{"formula": "MgZr4", "sg": "I4/m", "xc": "DFT (r2SCAN)", "per-atom electron population of the occupied Zr(4d) states": 3.2, "occupied Zr 4d band centre relative to EF [eV]": -1.35}
{"formula": "AgAl", "sg": "Pmmn", "xc": "DFT (r2SCAN)", "4d-projected local density of states at the Fermi level per eV per silver atom": 0.047, "3p-projected local density of states at the Fermi level per eV per aluminum atom": 0.22}
{"formula": "Bi4La5Sn", "sg": "I4/m", "xc": "r2SCAN+rVV10", "occupied Sn 5p band centre relative to EF [eV]": -0.76, "per-atom electron population of the occupied Bi(6s) states": 1.6, "occupied Bi 6s band centre relative to EF [eV]": -10.00, "per-atom electron population of the occupied Bi(6p) states": 3.7, "occupied Bi 6p band centre relative to EF [eV]": -1.49}
{"formula": "Ag4S8SnY3", "sg": "R-3m", "xc": "DFT (r2SCAN)", "interband part of Im ε(ω) at a photon energy of 0.5 eV": 0.00, "interband part of Im ε(ω) at a photon energy of 0.75 eV": 0.08, "interband part of Im ε(ω) at a photon energy of 1 eV": 0.67, "interband part of Im ε(ω) at a photon energy of 1.25 eV": 1.0, "interband part of Im ε(ω) at a photon energy of 1.5 eV": 1.2, "interband part of Im ε(ω) at a photon energy of 2 eV": 3.9}
{"formula": "Ba2PaS6Tm", "sg": "P21/c", "xc": "r2SCAN+rVV10", "ΔE(VB1–VB2) [eV]": 0.00}
{"formula": "MoNb6Ru3", "sg": "P21/m", "xc": "DFT (r2SCAN)", "average QTAIM atomic volume of Nb [Å3]": 14.6, "average QTAIM atomic volume of Mo [Å3]": 17.9, "average QTAIM atomic volume of Ru [Å3]": 19.2}
{"formula": "M-type GdTaO4", "sg": "C2/c", "xc": "DFT (r2SCAN)", "average QTAIM atomic volume of Gd [Å3]": 13.8, "average QTAIM atomic volume of Ta [Å3]": 9.6, "average QTAIM atomic volume of O [Å3]": 13.1}
{"formula": "MnPSe4", "sg": "C2/m", "xc": "r2SCAN+rVV10", "net magnetization [T]": 0.21, "spin polarisation at the Fermi level [%]": -20}
{"formula": "Au2BiIn", "sg": "Pm", "xc": "DFT (r2SCAN)", "abs(CQ) for Bi [MHz]": 29.0, "highest Bi NQR frequency [MHz]": 4.63}
{"formula": "Cs2PbICl3", "sg": "I4mm", "xc": "r2SCAN+rVV10", "mean energy of the filled iodine 5p states measured from the valence band edge [eV]": -1.07, "per-atom electron population of the occupied Cl(3p) states": 5.6, "mean energy of the filled chlorine 3p states measured from the valence band edge [eV]": -2.48}
{"formula": "Br3I3Na8O", "sg": "R-3m", "xc": "r2SCAN+rVV10", "ab-plane hole mass [mₑ]": 15, "hole effective mass along [001] [mₑ]": 3.6}
{"formula": "La2MnNbN5", "sg": "Cmc21", "xc": "DFT (r2SCAN)", "largest sphere-integrated spin magnetisation [Bohr magnetons]": 2.03, "mean spin splitting ⟨ΔEs⟩ of the filled bands (topmost 1 eV) [eV]": 0.006, "average spin splitting in the lowest 1 eV of unoccupied states [eV]": 0.018, "energy change from the most favourable altermagnetic order to the most favourable competing order [meV per magnetic atom]": 0.6}